According to detailed balance with unit sticking on r2SCAN+rVV10//rev-vdW-DF2, Al(CH₃)Br₂ adsorbed on an aluminum-terminated γ-TiAl(110) slab (remark: the same calculation in rev-vdW-DF2 missed its lab check on binding energies; some starts fell apart, so it may be short-lived; the slab's lower magnetic state isn't used) has a log10(kd/s⁻¹) for desorption at 200 °C of -2.5, a log10(kd/s⁻¹) for desorption at 300 °C of 0.9 and a log10(kd/s⁻¹) for desorption at 400 °C of 3.2.
According to HSE06 on r2SCAN geometries, an O atom (neighbours Ga at 1.85 Å (which has 4 O), In at 2.12 Å (5 O), In at 2.15 Å (5 O); 3.6 Å from the defect) at an O vacancy (charge 0; the missing O was bonded to 3 In and 1 Ga; nearest metals Ga at 1.4 Å, In at 1.9 Å, In at 2.2 Å, In at 2.6 Å and Ga at 3.4 Å) in a-InGaZnO₄ (remark: such values missed their lab check; a learned potential made the glass) has an electric quadrupole coupling constant C_Q of the O-17 nucleus of 4.80 MHz and an asymmetry parameter η of the electric field gradient tensor of 0.39.
According to DFT (r2SCAN), an O atom (bonded to 1 In and 2 Ga; 2.82 Å from the defect) at an O vacancy holding one H (charge -1; as H on metal; the missing O was bonded to 2 In, 1 Ga and 1 Zn; nearest metals In at 1.5 Å, In at 1.8 Å, In at 2.6 Å, In at 2.8 Å and Ga at 3.4 Å) in amorphous indium gallium zinc oxide with an atomic ratio of In:Ga:Zn = 2:3:1 (remark: such values missed their lab check; a learned potential made the glass; metals trap two of the electrons, and in HSE06 such forms are almost never as stable as charge +1) has an electric quadrupole coupling constant C_Q of the O-17 nucleus of 4.79 MHz and an asymmetry parameter η of the electric field gradient tensor of 0.36.
According to hybrid DFT (HSE06), B on Ge's site next to a vacancy of Si in zinc-blende SiGe (F-43m) (an ordered alloy, charge -1, spin 1, about C3v symmetry, nucleus: Si with 4 Ge at 2.40 to 2.42 Å, 2.42 Å from the atom with the most spin, mean of 6 alike) (remark: the ground state is unsure; the isotropic part lacks core polarization) has an isotropic hyperfine interaction with the ²⁹Si nucleus of -15.3 MHz and an axial component b of the ²⁹Si hyperfine tensor (A∥ = a + 2b) of -3.13 MHz.
According to DFT (r2SCAN), oxygen vacancy with incorporated nitrogen near the interface of amorphous SiO₂ on amorphous InGaZnO₄, model 2 (2.3 Å into the amorphous InGaZnO4 from interface 1) (remark: one site in one model; the glass itself may hold the carrier; includes a wider rearrangement of the stack; the same calculation in HSE06 missed its lab check) has a defect level (+2/+1) above EV of a-InGaZnO₄ of 0.69 eV and a defect level (+1/-1) above EV of a-InGaZnO₄ of 1.15 eV.
According to DFT (r2SCAN), Al₀.₈₃Sc₀.₁₇N with 16.7% cation-site Ga doping in the layered-hexagonal (h-BN-type) phase, layers held planar (stress-free, one quasi-random Al32Sc8Ga8N48 cell) (remark: not checked against measurements) has a ΔE relative to wurtzite of 214.8 meV per formula unit.
At the RPBE on rescaled r2SCAN geometries level, a free-standing [110] NW (diameter 1.25 nm) of niobium phosphide (I4₁md) (36 atoms per repeat, as Nb18P18, 300 K, current along the wire) (remark: not checked against measurements; partly reconstructed from the ideal cut; functionals differ widely on its moments; its moments gain little, and may vanish with more k-points; the k-mesh may miscount a channel) shows a ballistic conductance of 2.32 G₀, an area-specific ballistic conductance G_bal/A of 0.146 ×10¹⁵ S/m², a (G_bal/A)/(G_bal/A)_bulk of 2.13, a CRTA conductivity divided by the bulk value at identical τ of 0.695 and a percentage of ballistic conductance carried by majority-spin electrons of 64 %.
According to LAK ΔSCF on r2SCAN geometries, an added Al atom (bonded to 1 O at 1.87 Å, 1 C at 2.07 Å and 1 Al at 2.83 Å; in the electrode's outer plane) at Al on Ti's site (in the electrode's outer plane) in a stack of Ti₃AlC(001)–amorphous HfO₂–Ti₃AlC(001) junction (remark: atoms' shifts narrowly missed their lab check; one small model of the interface; the stack's own moments are left out; the frozen core made Al's shifts 12% off in test molecules) has an Al 2p core-electron binding energy (CEBE) minus its mean inside the electrode without the defect of 1.54 eV.
At the r2SCAN-D4//ωB97X-D3(BJ) level, the gas-phase reaction Hf(CH3)2Cp2 + cyclo[OSiH2OSiH2OSiH2OSiH2] → Hf(OSiH2OSiH2OSiH2OSiH2CH3)(CH3)Cp2 (second reactant: a molecular model of a siloxane ring of four Si; surface modeled: silica) (remark: not checked against measurements) shows an enthalpy change from reactants to products at 298 K of -94.6 kJ mol⁻¹.
At the HISS + one-dimensional multiphonon theory with HSE06 coupling level, S on Si's site in 4H-SiC (P63mc) (on the quasi-cubic site of Si, net spin 0 μB at charge +2 and 1 μB at charge +1) (remark: the same atoms are lower as another defect; from an extrapolated curve; such values missed their lab check badly, and real capture can be far faster) shows an electron capture cross section by direct multiphonon emission at 300 K for the defect in charge state +2 of 8e-14 cm².
According to DFT (r2SCAN), 4H-SiC (P63mc) with Te on 2.08% of the C sites (1.0×10²¹ cm⁻³) (periodic array of neutral dopants, site beside 4 Si (hexagonal), at the undoped r2SCAN lattice, site symmetry m) (remark: not checked against measurements; another form is close in energy, and other methods may prefer it) has an average first-shell distance around tellurium of 2.386 Å, a shortest distance from Te to an atom in its first coordination shell of 2.347 Å, a d_max(Te–NN) of 2.497 Å, a distance of Te from the ideal lattice position of 0.15 Å, a mean radius R1 of the replaced atom's first coordination shell in the dopant-free host of 1.886 Å and an average relative change in lattice parameter for an unconstrained cell of 0.732 %.
According to DFT (r2SCAN), In substituting for Rh at the (111) coherent twin boundary in rhodium metal (Fm3̄m) (remark: not checked against measurements) has a ΔE_seg (site adjacent to the fault plane, nearest position, negative = segregation favored) of -0.056 eV and an E_seg at the most stable site near the fault, negative for binding of -0.057 eV.
At the rev-vdW-DF2 level, the band of the bend of OH bonded to two Al and Hf (the lower in wavenumber of 2 such; one mode per cell) at the reacting site after the step O-H* + HfI4 → O-HfI3* + HI on hydroxylated α-Al₂O₃(0001) slab bearing 15.3 bridging OH per square nanometer of surface (1.4 nm² cell) (remark: not checked against measurements; the product may have lower forms) shows an IR band intensity per simulation cell (electric field along the surface normal) of 62 km/mol.
According to DLPNO-CCSD(T)/CBS//B3LYP-D4 plus ωB97M-V/SMD solvation, the aqueous cleavage of the Si-H bond of Si(SiH3)(NH2)(OH)-H (a cluster model of silicon with nitrogen) by water (3 further explicit waters, in pure water, associative path) (remark: this method missed its lab check) has a ΔGRC relative to isolated reactants (T = 25 °C) of 18.9 kJ mol⁻¹, a free energy of activation from the separated reactants to the first transition state at 25 °C (Si–O bond formation with 2 hydrogen transfers) of 67.6 kJ mol⁻¹, a G_rel of the intermediate (adduct, 25 °C, separated reactants as reference) of -1.7 kJ mol⁻¹, a Gibbs free energy of TS2 (Si–H cleavage and 2 H transfers) relative to the separated reactants at 25 °C of 92.1 kJ mol⁻¹ and a ΔGPC relative to isolated reactants (T = 25 °C) of -87.2 kJ mol⁻¹.
According to ωB97M-V//r2SCAN+rVV10, the etch reaction LaF3(s) + CH3SH(g) → LaF2(SCH3)(g) + HF(g) of crystalline LaF₃ (P-3c1) (remark: only r2SCAN+rVV10 has a lab check's verdict) has an energy change of the overall reaction per etched atom of 5.71 eV.
According to scalar-relativistic Hartree-Fock, a two-atom system of uncharged Ne and Sn in free space (lowest electronic state found, relative to the separate atoms) (remark: not checked against measurements) has an interatomic potential at 1.1 Å of 56.69 eV, an interatomic potential at 1.2 Å of 35.52 eV, an interatomic potential at 1.3 Å of 22.48 eV, an interatomic potential at 1.4 Å of 14.43 eV, an interatomic potential at 1.5 Å of 9.424 eV and an interatomic potential at 1.6 Å of 6.271 eV.